compound, system, method, remark, result
gas-phase reaction AlMe2(NiPr2) → AlHMe2 + iPrN=CMe2, -, PBE0-D3(BJ), not checked against measurements; the saddle lies below the separated products, "ΔS^‡ for one step at 298 K, 1 bar -2 J/(mol K)"
the gas-phase protolysis HfCl2F2 + HF → HfClF3 + HCl, -, ωB97X-D3(BJ), -, "singlet TS entropy relative to isolated reactants (T = 298 K, p = 1 bar) -137.3 J/(mol K); ZPVE term in the enthalpy barrier for the singlet channel with respect to infinitely separated reactants -3.4 kJ mol⁻¹"
gas-phase protolysis Mo(N(CH3)2)4 + N2H4 → Mo(N(CH3)2)3(NH2NH) + HN(CH3)2, -, ωB97X-D3(BJ), -, "singlet TS entropy relative to isolated reactants (T = 298 K, p = 1 bar) -182.6 J/(mol K); ZPVE term in the enthalpy barrier for the singlet channel with respect to infinitely separated reactants -0.3 kJ mol⁻¹"
homogeneous gas-phase protolytic reaction between Sn(NH2)Cl3 and NH3 producing Sn(NH2)2Cl2 and HCl, -, ωB97X-D3(BJ), -, "singlet TS entropy relative to isolated reactants (T = 298 K, p = 1 bar) -155.9 J/(mol K); ZPVE term in the enthalpy barrier for the singlet channel with respect to infinitely separated reactants -3.4 kJ mol⁻¹"
the gas-phase reaction Zr(OtBu)4 → Zr(OH)(OtBu)3 + Me2C=CH2, -, PBE0-D3(BJ), not checked against measurements, "ΔS^‡ for one step at 298 K, 1 bar -9 J/(mol K)"
the gas-phase oxidative addition IrH(PF3)3 + CH4 → IrH2(CH3)(PF3)3, -, ωB97X-D3(BJ), -, "singlet TS entropy relative to isolated reactants (T = 298 K, p = 1 bar) -147.3 J/(mol K); ZPVE term in the enthalpy barrier for the singlet channel with respect to infinitely separated reactants 0.8 kJ mol⁻¹"
homogeneous gas-phase protolytic reaction between SiBr(OH)3 and H2O producing Si(OH)4 and HBr, -, ωB97X-D3(BJ), -, "singlet TS entropy relative to isolated reactants (T = 298 K, p = 1 bar) -169.5 J/(mol K); ZPVE term in the enthalpy barrier for the singlet channel with respect to infinitely separated reactants 15.5 kJ mol⁻¹"
gas-phase ligand exchange AlH(CH3)2 + Si(CH3)3(N(CH3)2) → AlH(N(CH3)2)(CH3) + Si(CH3)4, -, ωB97X-D3(BJ), -, "singlet TS entropy relative to isolated reactants (T = 298 K, p = 1 bar) -236.7 J/(mol K); ZPVE term in the enthalpy barrier for the singlet channel with respect to infinitely separated reactants 16.6 kJ mol⁻¹"
gas-phase reaction BH2N(C(CH3)(NCH(CH3)2))(CH(CH3)2) → CH3CH(CH3)NC(CH3)NC(CH3)CH3 + BH3, -, PBE0-D3(BJ), the same calculation in ωB97M-V missed its lab check on main-group barriers; the saddle lies below the separated products, "activation entropy ΔS‡ at 298 K, 1 bar, one step -30 J/(mol K)"
homogeneous gas-phase protolytic reaction between SiClI3 and HI producing SiI4 and HCl, -, ωB97X-D3(BJ), -, "singlet TS entropy relative to isolated reactants (T = 298 K, p = 1 bar) -146.3 J/(mol K); ZPVE term in the enthalpy barrier for the singlet channel with respect to infinitely separated reactants -0.5 kJ mol⁻¹"
Sn(N(CH3)2)4 + CH3 → Sn(CH3NCH2)(N(CH3)2)3 + CH4 (gas-phase abstraction), -, ωB97X-D3(BJ), -, entropy change from separated reactants to the transition state on the doublet potential energy surface at 298 K and 1 bar -126.6 J/(mol K); zero-point energy correction to the activation enthalpy from separated reactants (doublet pathway) -1.2 kJ mol⁻¹
bimolecular gas-phase abstraction step SiCl3 + CoCl2 → SiCl4 + CoCl, -, ωB97X-D3(BJ), -, "ΔS‡(298 K, 1 bar) from separated reactants on the triplet surface -166.1 J/(mol K); ZPE(TS) − ZPE(separated reactants) for the triplet channel 3.7 kJ mol⁻¹"
gas-phase addition pathway from MoO2Cl2 + HBr to MoO(OH)BrCl2, -, ωB97X-D3(BJ), -, "singlet TS entropy relative to isolated reactants (T = 298 K, p = 1 bar) -146.2 J/(mol K); ZPVE term in the enthalpy barrier for the singlet channel with respect to infinitely separated reactants 0.4 kJ mol⁻¹"
the gas-phase reaction Hf(CH3)2Cp2 + cyclo[OSiH2OSiH2OSiH2OSiH2] → Hf(OSiH2OSiH2OSiH2OSiH2(cyclo[CHCHCHCHCH]))(CH3)2Cp, second reactant: a molecular model of a siloxane ring of four Si; surface modeled: silica, ωB97X-D3(BJ), "another of the model's groups binds in the highest saddle, which may lie too low", "singlet TS entropy relative to isolated reactants (T = 298 K, p = 1 bar) -216.3 J/(mol K); ZPVE term in the enthalpy barrier for the singlet channel with respect to infinitely separated reactants 4.1 kJ mol⁻¹"
ligand-exchange pathway from ReF6 + Al(C2H5)3 to Re(C2H5)F5 + Al(C2H5)2F in the gas phase, -, ωB97X-D3(BJ), -, entropy change from separated reactants to the transition state on the doublet potential energy surface at 298 K and 1 bar -192.8 J/(mol K); zero-point energy correction to the activation enthalpy from separated reactants (doublet pathway) 10.1 kJ mol⁻¹
the gas-phase oxidative addition RhH(PF3)3 + SiH2Cl2 → RhH(SiH2Cl)Cl(PF3)3, -, ωB97X-D3(BJ), -, "singlet TS entropy relative to isolated reactants (T = 298 K, p = 1 bar) -200.2 J/(mol K); ZPVE term in the enthalpy barrier for the singlet channel with respect to infinitely separated reactants 6.0 kJ mol⁻¹"
gas-phase oxidative addition Ru(C2H5)Cp(CO) + HBr → RuH(C2H5)CpBr(CO), -, ωB97X-D3(BJ), -, "singlet TS entropy relative to isolated reactants (T = 298 K, p = 1 bar) -129.8 J/(mol K); ZPVE term in the enthalpy barrier for the singlet channel with respect to infinitely separated reactants 4.4 kJ mol⁻¹"
gas-phase abstraction from Zn(C2H5)2 by atomic oxygen to form Zn(C2H4)(C2H5) and OH, -, ωB97X-D3(BJ), -, "ΔS‡(298 K, 1 bar) from separated reactants on the triplet surface -115.3 J/(mol K); ZPE(TS) − ZPE(separated reactants) for the triplet channel -17.6 kJ mol⁻¹"
bimolecular gas-phase abstraction step SiCl3 + ZrF4 → SiCl3F + ZrF3, -, ωB97X-D3(BJ), -, entropy change from separated reactants to the transition state on the doublet potential energy surface at 298 K and 1 bar -166.0 J/(mol K); zero-point energy correction to the activation enthalpy from separated reactants (doublet pathway) 2.1 kJ mol⁻¹
ligand-exchange pathway from TaH(CH3O)4 + SiH4 to TaH2(CH3O)3 + SiH3OCH3 in the gas phase, -, ωB97X-D3(BJ), -, "singlet TS entropy relative to isolated reactants (T = 298 K, p = 1 bar) -159.5 J/(mol K); ZPVE term in the enthalpy barrier for the singlet channel with respect to infinitely separated reactants 12.5 kJ mol⁻¹"
the gas-phase reaction Hf(MeCp)2(CH3)2 + Si(NH2)4 → Hf(MeCp)(CH3)2(NH2) + Si(NH2)3(cyclo[C(CH3)CHCHCHCH]), second reactant: a molecular model of an amino group; surface modeled: silicon nitride, ωB97X-D3(BJ), "another of the model's groups binds in the highest saddle, which may lie too low", "singlet TS entropy relative to isolated reactants (T = 298 K, p = 1 bar) -193.6 J/(mol K); ZPVE term in the enthalpy barrier for the singlet channel with respect to infinitely separated reactants 6.5 kJ mol⁻¹"
homogeneous gas-phase protolytic reaction between IrCl3 and HCOOH producing Ir(HCOO)Cl2 and HCl, -, ωB97X-D3(BJ), -, "ΔS‡(298 K, 1 bar) from separated reactants on the triplet surface -174.9 J/(mol K); ZPE(TS) − ZPE(separated reactants) for the triplet channel -6.2 kJ mol⁻¹"
homogeneous gas reaction in which W(CO)5 oxidatively adds H2S to afford WH(SH)(CO)5, -, ωB97X-D3(BJ), -, "singlet TS entropy relative to isolated reactants (T = 298 K, p = 1 bar) -137.3 J/(mol K); ZPVE term in the enthalpy barrier for the singlet channel with respect to infinitely separated reactants -0.5 kJ mol⁻¹"
gas-phase reaction MoO2(acac)2 + cyclo[NHSiH2NHSiH2] → MoO(cyclo[NSiH2NHSiH2])(acac)2(OH), second reactant: a molecular model of a silazane ring of two Si; surface modeled: silicon nitride; acac: acetylacetonate, ωB97X-D3(BJ), a structure keeps a stray imaginary mode, "singlet TS entropy relative to isolated reactants (T = 298 K, p = 1 bar) -198.3 J/(mol K); ZPVE term in the enthalpy barrier for the singlet channel with respect to infinitely separated reactants -4.2 kJ mol⁻¹"